Calculated properties

| formula | symmetry | case | method | remark | result |
|---|---|---|---|---|---|
| formation of the PO(OH)2⁺/H⁻ ion pair in electron collisions with free H3PO3 molecules | - | parent molecule: phosphonic acid | B2GP-PLYP-D3(BJ)//ωB97X-D3(BJ) | not checked against measurements | thermochemical threshold energy at 0 K 11.41 eV |
| Si(110) covered by a monolayer of hydrogen (one atom bound to each uppermost Si) | - | SnCl4 adsorbed, simulation cell cross-section 1.25 nm² | transition-state theory on HSE06-D3(BJ)//r2SCAN+rVV10 | not checked against measurements | log10 of the rate constant of molecular desorption in s⁻¹ (150 °C) 11.5; log10 of the rate constant of molecular desorption in s⁻¹ (250 °C) 12.4; log10 of the rate constant of molecular desorption in s⁻¹ (350 °C) 12.9 |
| amorphous form of In2O3 | - | O atom (neighbours In at 2.07 Å (which has 4 O), In at 2.13 Å (4 O), In at 2.26 Å (5 O), In at 2.29 Å (5 O); 3.95 Å from the defect) at an O vacancy (charge +2; the missing O was bonded to 4 In; nearest metals In at 2.2 Å, In at 2.3 Å, In at 2.3 Å, In at 2.7 Å and In at 3.6 Å) | r²SCAN | not checked against measurements; a learned potential made the glass; includes a lasting rearrangement of the glass; without the cell's charged background, about 0.2 eV higher per unit of positive charge; with the core hole its sign may differ | initial-state O 1s binding-energy shift (relative to its element's mean in the defect-free film) 1.12 eV; initial-state O 1s binding-energy shift (relative to the same atom without the defect) 0.65 eV |
| gas-phase reaction ZnH(iBu) → Zn + isobutane | - | - | ωB97M(2)//PBE0-D3(BJ) | not checked against measurements | reaction enthalpy at 298 K -37.0 kJ/mol |
| Mg/Nb co-doped zinc-blende GaN (16.7% Mg and 8.33% Nb, as fractions of cation sites) | - | fully relaxed, single Ga36Mg8Nb4N48 SQS | r2SCAN+rVV10 | not checked against measurements | lattice constant a 4.555 Å |
| bare W(110) surface | - | C atom (in C2H5S; bonded to 2 H, C and S) of the adsorbed product of the step EtSH → SEt* + H* (EtSH dissociates at a bond to H), coverage 0.88 × 10¹⁴ cm⁻² | PBEsol ΔSCF on r2SCAN+rVV10 geometries | not checked against measurements; the product may have lower forms | core-level C 1s binding-energy shift (relative to C bonded to 2 H, C and S in gaseous EtSH, after adding the adsorbate-free surface's work function) -1.71 eV |
| gas-phase reaction GeH3(OEt) → GeH2 + EtOH | - | - | r2SCAN-D4//PBE0-D3(BJ) | not checked against measurements | activation enthalpy at 298 K (one step) 214.1 kJ/mol |
| gas-phase ligand exchange Rh(C2H4)2(acac) + Al(CH3)3 → Rh(C2H4)2(CH3) + Al(acac)(CH3)2 | - | acac: acetylacetonate | transition-state theory with Eckart tunneling on PW6B95-D3(BJ)//ωB97X-D3(BJ) | not checked against measurements; one step's saddle wasn't found in DFT; a far lower saddle may exist; overstated, as the saddle lies below the reactants | log10 of the rate constant in cm³ molecule⁻¹ s⁻¹ (100 °C, high-pressure limit) -9.5; log10 of the rate constant in cm³ molecule⁻¹ s⁻¹ (200 °C, high-pressure limit) -9.5; log10 of the rate constant in cm³ molecule⁻¹ s⁻¹ (300 °C, high-pressure limit) -9.6; log10 of the rate constant in cm³ molecule⁻¹ s⁻¹ (400 °C, high-pressure limit) -10.1 |
| Gd-doped wurtzite GaN with Gd on 16.7% of cation sites | - | fully relaxed, single Ga40Gd8N48 SQS | r2SCAN+rVV10 | this method missed its lab check | optical permittivity perpendicular to c 5.89; optical permittivity along c 5.98 |
| one Ta atom on a perfect, vacancy-free 1H-WSe2 ML sheet (freestanding) | - | adsorption site, 81-atom periodic sheet | HSE06+rVV10 on r2SCAN+rVV10 geometries | - | highest filled level relative to the vacuum (on the atom's side) -4.47 eV; lowest empty level relative to the vacuum (on the atom's side) -3.52 eV |
| amorphous InGaZnO4 of low density (5.53 g/cm³) | - | In atom (neighbours O at 2.07, 2.11, 2.13, 2.15 and 2.23 Å; nearest metal Ga at 3.20 Å; 2.54 Å from the defect) at an O vacancy (charge +1; the missing O was bonded to 3 In and 1 Ga; nearest metals Ga at 1.8 Å, In at 2.3 Å, In at 2.5 Å, In at 2.7 Å and Ga at 3.3 Å) | r²SCAN | not checked against measurements; a learned potential made the glass; this method's Ga and In couplings were 30 to 70% too small in two measured radicals; the isotropic part lacks core polarization; this form is never the stable one in HSE06 | isotropic ¹¹⁵In hyperfine coupling 47.8 MHz; principal ¹¹⁵In hyperfine value (smallest in size) 45.4 MHz; principal ¹¹⁵In hyperfine value (middle in size) 45.7 MHz; principal ¹¹⁵In hyperfine value (largest in size) 52.4 MHz |
| Al(CH3)3F* → Al(CH3)2F* + CH3* on Al/Ir-terminated IrAl(110) | - | - | rev-vdW-DF2 | this method puts whole depositions too far uphill | reaction energy (each species adsorbed separately) -0.51 eV |
| AlH2F(ads) → AlH2(ads) + F(ads) on the Mo(110) surface | - | - | rev-vdW-DF2 | - | Al-F distance in the transition state (breaking bond) 2.92 Å; magnitude of the transition state's imaginary frequency (rigid slab) 70 cm-1; net Bader charge on the adsorbate in the transition state -0.57 e; zero-point correction to the forward barrier -0.03 eV |
| aqueous wet-etch step in which two HF together break the Ge-Si bond of the SiGe model GeH2(SiH3)-SiH3 | - | 3 additional explicit water molecules, 1 M preassociated etchant, direct pathway without adduct formation | r2SCAN-D4/SMD//B3LYP-D4 | this method missed its lab check; the change with temperature is unreliable; ωB97M-V's barriers for Ge and SiGe are far above those from measured etch rates | log10 of the Eyring rate per bond in s⁻¹ (80 °C, 1 mol/L of preassociated etchant) -13.9 |
| Al1 Ca1 Pd1 | Pbcm | r2SCAN-relaxed structure, c < a < b | HSE06 | - | ballistic conductance per area (across the (111) plane) 0.338 ×10¹⁵ S/m² |
| amorphous phase of In-Ga-Zn-O with 2:1:2 cation stoichiometry | - | O atom (neighbours Zn at 2.05 Å (which has 4 O), In at 2.16 Å (5 O), In at 2.32 Å (5 O), In at 2.32 Å (5 O)), pristine, quenched model 1 | r²SCAN | not checked against measurements; a learned potential made the glass | initial-state O 1s binding-energy shift (relative to its element's mean in the defect-free film) -0.15 eV |
| step H2O* + Cl* → HCl* + OH* on the Si-terminated (112) facet of the tetragonal phase of MoSi2 | - | - | optB88-vdW//rev-vdW-DF2 | the same calculation in rev-vdW-DF2 missed its lab check; a lower minimum lies just before the saddle; the top lies below the separated reactants or products | activation barrier from the separately adsorbed reactants 0.26 eV |
| perovskite modification of SrTiO3 | - | (001) film at +0.5% biaxial strain, space group Ima2, pseudocubic axes a ≤ b, single domain at 0 K and fixed strain | PBEsol | the same calculation in r2SCAN+rVV10 missed its lab check; the cell is polar, so this may be a frozen ferroelectric's response; its symmetry isn't settled; omits the quantum motion that keeps real SrTiO3 non-polar | permittivity between fields of ±1 MV/cm (normal to the film) 203; polarization induced by 1 MV/cm (normal to the film) 17.89 μC/cm²; energy density stored at 1 MV/cm (normal to the film) 5.77 J/cm³ |
| amorphous SiO2 surface at a coverage of 4.1 Si-CH3 groups per nm² | - | C atom (in a molecule with no bond to the surface; bonded to H, 2 C and Zr; one of 5 alike) of intact adsorbed ZrCp(NMe2)3, coverage 0.69 × 10¹⁴ cm⁻² | r2SCAN ΔSCF on r2SCAN+rVV10 geometries | its lab check passed, but had no case like this; one small patch, and a learned potential made the glass | core-level C 1s binding energy (from the vacuum level of the adsorbate-free surface, calibrated to one measured line) 289.00 eV |
| Rh(C2H5)(PF3)2* + H* → Rh(PF3)2* + C2H6* on RhAl(110) (Al/Rh termination) | - | - | harmonic transition-state theory on optB88-vdW//rev-vdW-DF2 | the same calculation in rev-vdW-DF2 missed its lab check on barriers | log10 of the forward rate constant in s⁻¹ (200 °C, per site at unit coverages) 8.5; log10 of the forward rate constant in s⁻¹ (300 °C, per site at unit coverages) 9.3; log10 of the forward rate constant in s⁻¹ (400 °C, per site at unit coverages) 9.9; log10 of the backward rate constant in s⁻¹ (300 °C, per site at unit coverages) 1.6 |
| the gas-phase reaction Ru(thd)3 → Ru(thd)2 + thd | - | thd: 2,2,6,6-tetramethyl-3,5-heptanedionato | a collision-limit estimate on ωB97M(2)//PBE0-D3(BJ) | not checked against measurements | log10 of an upper bound on the high-pressure rate constant in s⁻¹ (200 °C) -18.6; log10 of an upper bound on the high-pressure rate constant in s⁻¹ (300 °C) -11.4; log10 of an upper bound on the high-pressure rate constant in s⁻¹ (400 °C) -6.3 |
| cyclopentadienyl transfer from adsorbed Al(CH3CH(CH2)CH3)(Cp) to the Al/Co-terminated CoAl(110) surface to leave adsorbed Al(CH3CH(CH2)CH3) | - | - | harmonic transition-state theory on RPBE//rev-vdW-DF2 | the program warned about an electronic state | log10 of the forward rate constant in s⁻¹ (200 °C) 9.9; log10 of the forward rate constant in s⁻¹ (300 °C) 10.5; log10 of the forward rate constant in s⁻¹ (400 °C) 10.9 |
| amorphous phase of In-Ga-Zn-O with 1:1:2 cation stoichiometry | - | Zn atom (bonded to 4 O at 1.95 to 2.12 Å), pristine, quenched model 4 | r2SCAN with semicore states | such values missed their lab check; a learned potential made the glass | quadrupole coupling C_Q of ⁶⁷Zn 19.8 MHz |
| free-standing (0001)-cut membrane of corundum-structured Al2O3 (R-3c) comprising 8 cationic layers | - | hkl in the 4.8 × 4.8 × 13.0 Å cell setting, 1 NH3/20 Å² adsorbed on each face | r2SCAN+rVV10 | not checked against measurements | mean bond length of NH3 bound to 1 cation (at the surface) 2.03 Å; mean Bader charge of NH3 bound to 1 cation (at the surface) -0.01 e; mean bond length of O bound to 3 cations (at the surface) 1.81 Å; mean Bader charge of O bound to 3 cations (at the surface) -1.65 e |
| monolayer WSe2 on bilayer MoSe2 with the bottom-to-top stacking sequence AbA CaC AcA | - | stacking notation starts at the bottom, capitals mark anions, common in-plane lattice imposed on the layers | r2SCAN+rVV10 | not checked against measurements | lattice constant 3.303 Å; biaxial strain of the MoSe2 layer 0.01 %; biaxial strain of the WSe2 layer -0.02 %; interlayer binding energy (per interface) 21.86 meV/Å²; electrostatic potential step (vacuum above minus below) 84.6 mV; out-of-plane 2D polarization (positive upward) 0.749 pC/m |
| O vacancy in a stack of monoclinic HfO2(001) sandwiched between Ti3AlC(001) electrodes | - | at interface 2, 2.0 Å away from the last atomic plane of the electrode, bonded to 1×Al and 2×Hf, 7.5×10¹³ cm⁻² | LAK | one site in one model; far spins add noise; not checked against measurements | formation energy at the electrode's Fermi level (against O2 molecules) 5.80 eV; scavenging energy to move this site's O into the electrode (negative if favourable) (between the electrode's inner atoms) 1.95 eV; scavenging energy to move this site's O into the electrode (negative if favourable) (in a vacancy of C that the electrode already has) 0.64 eV; energy to move this site's O to the nearer interface (negative if favourable) 0.56 eV |
| LuPdGa | Pnma | r2SCAN structure, axes b < a < c | HSE06 | - | mean Fermi velocity 6.30 ×10⁵ m/s |
| the reaction Ti(CH3)2Cp2* → Ti(CH2)(CH3)Cp2* + H* on Si-terminated TiSi(210) (axes b < c < a) | - | - | RPBE//rev-vdW-DF2 | the barrier may be too low, as DFT didn't follow the whole path | energy of the transition state relative to the gas-phase reactant 1.50 eV |
| CH2CHC(C)O(ads) → CHCHC(C)O(ads) + H(ads) on the Ru(10-15) surface | - | - | optB88-vdW//rev-vdW-DF2 | not checked against measurements | reaction energy (each species adsorbed separately) 0.21 eV |
| aqueous-phase reaction of two molecules of HF with the low-k SiCOH model cluster Si(OH)3–CH3 that breaks the Si–C bond | - | reactants plus 3 explicit H2O, preformed etchant complex conc. 1 M, associative mechanism | ωB97M-V/C-PCM//B3LYP-D4 | this method missed its lab check | Gibbs energy of the reactant complex relative to the separated reactants (25 °C) 20.8 kJ/mol; Gibbs energy of the first transition state relative to the separated reactants (Si-F forms, 25 °C) 71.7 kJ/mol; Gibbs energy of the intermediate relative to the separated reactants (adduct, 25 °C) 65.6 kJ/mol; Gibbs energy of the second transition state relative to the separated reactants (Si-C breaks and 2 H transfers, 25 °C) 173.6 kJ/mol; Gibbs energy of the product complex relative to the separated reactants (25 °C) -88.2 kJ/mol |
| amorphous phase of In-Ga-Zn-O with 1:1:4 cation stoichiometry | - | Ga atom (with a share of the trapped electrons; neighbours O at 1.88, 1.90 and 1.92 Å; nearest metal In at 2.58 Å; 1.55 Å from the defect) at an O vacancy holding one H (charge -1; as H on metal; the missing O was bonded to 1 In and 3 Zn; nearest metals Ga at 1.5 Å, In at 1.8 Å, Zn at 2.5 Å, Zn at 2.6 Å and Zn at 3.3 Å) | HSE06 on r2SCAN geometries | such values missed their lab check; a learned potential made the glass; metals trap two of the electrons, and in HSE06 such forms are almost never as stable as charge +1 | quadrupole coupling C_Q of ⁷¹Ga -22.7 MHz; field-gradient asymmetry η 0.72 |
| amorphous In-Zn oxide (In:Zn = 1:1) | - | O atom (neighbours Zn at 2.06 Å (which has 4 O), Zn at 2.07 Å (5 O), In at 2.07 Å (5 O), In at 2.19 Å (5 O); 2.52 Å from the defect) at an O vacancy (charge +2; the missing O was bonded to 3 In and 1 Zn; nearest metals Zn at 2.1 Å, In at 2.4 Å, In at 2.6 Å, In at 2.7 Å and Zn at 2.8 Å) | r²SCAN | not checked against measurements; a learned potential made the glass; without the cell's charged background, about 0.2 eV higher per unit of positive charge; with the core hole its sign may differ | initial-state O 1s binding-energy shift (relative to its element's mean in the defect-free film) 0.28 eV; initial-state O 1s binding-energy shift (relative to the same atom without the defect) 0.50 eV |